{"formula": "orthorhombic MgGeN2", "sg": "#33", "case": "bismuth-for-magnesium substitution, x_Bi = 12.5%", "xc": "r²SCAN", "lattice parameter a [Å]": 5.540, "b-axis length [Å]": 6.711, "lattice parameter c [Å]": 5.259, "⟨dNN⟩ (dopant site, 4-fold coordination) [Å]": 2.461, "ΔV/V (per-atom volumes) [%]": 4.124}
{"formula": "orthorhombic Ti2VSi6", "sg": "#21", "case": "(001) surface, film thickness 19.4 Å", "xc": "LDA", "work function φ [eV]": 3.96}
{"formula": "cubic SrAu4Sn", "sg": "#216", "case": "potassium-for-strontium substitution, 1 of 4 replaced", "xc": "MACE-MPA-0 (machine-learned potential)", "energy of substitution [eV]": 1.61}
{"formula": "tetragonal Ba4Ru4As3P", "sg": "#107", "xc": "PET-OMat-S (machine-learned potential)", "cell volume per atom [Å^3/atom]": 29.3}
{"formula": "monoclinic Ca2ScCu9", "sg": "#12", "case": "(100) surface, film thickness 4.1 Å", "xc": "r²SCAN", "remark": "doubtful", "DOS within ~0.2 eV of EF [states/eV per atom]": 0.569}
{"formula": "trigonal BaSn2Te3", "sg": "#164", "case": "(11-20) surface, film thickness 9.2 Å", "xc": "HSE", "ionisation energy [eV]": 4.26}
{"formula": "monoclinic Ca5Ag", "sg": "#12", "case": "(010) surface, film thickness 7.7 Å", "xc": "r²SCAN", "DOS within ~0.2 eV of EF [states/eV per atom]": 0.994}
{"formula": "tetragonal ScSbO4", "sg": "#109", "case": "tin-for-antimony substitution, 1 of 4 replaced", "xc": "vdW-DF-cx", "remark": "doubtful: it includes the strain energy of another functional's geometry", "energy of substitution [eV]": 0.43}
{"formula": "rhombohedral Ba2LaRuO6", "sg": "#148", "case": "zinc-for-ruthenium substitution, 1 of 4 replaced", "xc": "PBEsol+SOC", "remark": "not the ground state; doubtful", "net spin magnetization integrated over the cell [μ_B]": 8}
{"formula": "monoclinic NbRh", "sg": "#10", "case": "(001) surface, film thickness 11.3 Å", "xc": "r²SCAN", "specific surface energy [J m⁻²]": 2.21}
{"formula": "cubic UGa3", "sg": "#221", "case": "lead-for-gallium substitution, 1 of 24 replaced", "xc": "HSE12s", "DOS within ~0.4 eV of EF [states/eV per atom]": 0.314, "net spin magnetization integrated over the cell [μ_B]": 0.000, "maximum site-projected spin moment [μ_B]": 2.332}
{"formula": "rhombohedral Sc2InSe", "sg": "#166", "xc": "GGA-PBEsol", "cell volume per atom [Å^3/atom]": 21.7}
{"formula": "YRhZn", "case": "(10-10)-oriented film, around 12 Å in thickness, indices relative to the ordered structure's axes", "xc": "r²SCAN", "work function φ [eV]": 3.05}
{"formula": "ScTiNi", "sg": "Pnma", "case": "Ta substituting for Sc, 1 in 8", "xc": "r2SCAN+SOC", "remark": "doubtful: it includes the strain energy of another functional's geometry", "energy of substitution [eV]": 0.83}
{"formula": "orthorhombic Co2WSiGe", "sg": "#63", "xc": "GGA-PBEsol", "ΔHf [eV/atom]": 0.00}
{"formula": "trigonal NbPt3S8", "sg": "#164", "xc": "HSE06+D3(BJ)", "calculated band-gap energy [eV]": 0.00}